Simulation summary

formula	space group	case	functional	remark	distance between the Ti-Si neighbours that the load stretches most (at 20% tensile strain) [Å]	distance between the Ti-Si neighbours that the load stretches most (at 22.5% tensile strain) [Å]	distance between the Ti-Si neighbours that the load stretches most (at 25% tensile strain) [Å]	distance between the Ti-Si neighbours that the load stretches most (at 27.5% tensile strain) [Å]	distance between the Ti-Si neighbours that the load stretches most (at 30% tensile strain) [Å]
hexagonal pentatitanium trisilicide (Ti5Si3)	P6_3/mcm	Mn5Si3 prototype, [10-10] tensile loading, all other stresses zero	r²SCAN	past the first instability in r2SCAN	3.122	3.209	3.300	3.397	3.663